Simulation summary

hexagonal BN, Al–B defect pair (Al_{B}–B_{N}), at the measured lattice, charge -1, spin 1/2, about Cs symmetry, nucleus: B with 2 N at 1.46 Å and 1 B at 1.62 Å, 1.62 Å from the atom with the most spin, mean of 2 alike
functional: DFT-HSE06
¹¹B nuclear quadrupole coupling eQV_zz/h: 4.33 MHz
ηQ: 0.40
atomic spin population (Voronoi partitioning): 0.047 electrons
spin-up minus spin-down s occupation in the atom's PAW sphere: -0.003 electrons
Np↑ − Np↓ in the atom's PAW sphere: 0.012 electrons